Computed values

According to DFT-r2SCAN, Tl2RbCsBrCl5 in Imm2 (remark: doubtful: it includes the strain energy of another functional's geometry) has a mixing enthalpy with respect to I4mm Cs2Tl2BrCl5 and I4mm Rb2Tl2BrCl5 of 0.189 meV atom⁻¹.